According to GW (G₀W₀@PBE), ordered Ga0.5Al0.5N (P3m1) (-0.5% biaxial strain in the (0001) plane) has a calculated smallest direct gap of 4.156 eV. At the GLLB-SC level, W2Mo2S5Se3 (Pm) shows a calculated smallest direct gap of 1.638 eV.